Within DFT (r2SCAN), Mg7Pd (R-3m) is found to have an absorptive part of the interband relative permittivity at 3 eV of 4.7 and an absorptive part of the interband relative permittivity at 5 eV of 1.8. Rh6SiB2 (Immm) was studied in DFT (r2SCAN), where its E_form equals -0.39 eV per atom. Within DFT (r2SCAN), Pb2O(SeO4) (C2/m) is found to have a calculated min. direct gap (incl. SOC) of 3.13 eV. Within DFT (r2SCAN), V12ZnGe3 (Pmmm, orthorhombic) is found to have an average QTAIM charge of V of 0.44 e, an average QTAIM charge of Zn of -1.10 e and an average QTAIM charge of Ge of -1.41 e.